{"formula": "Pd2Pt4Ge3", "sg": "Amm2", "xc": "DFT-PBE", "remark": "doubtful: it includes the strain energy of another functional's geometry", "formation energy [eV/atom]": -0.37}
{"formula": "RuTi", "case": "(110) film, approx. thickness 9 Å, Ta instead of the outermost Ti", "xc": "DFT-PBEsol", "work function [eV]": 4.80}
{"formula": "KMgBi", "sg": "P4/nmm", "case": "neutral Bi vacancy, 24-atom cell, from the pure elements", "xc": "DFT-PBE", "formation energy [eV]": 2.70}
{"formula": "MnP-type PdSi(010)", "sg": "#62", "case": "3.4 Å thick film", "xc": "DFT-PBEsol", "mean distance to the nearest neighbour [Å]": 2.327, "distance between the film's outermost nuclei [Å]": 1.405, "shortest distance between two atoms [Å]": 2.327}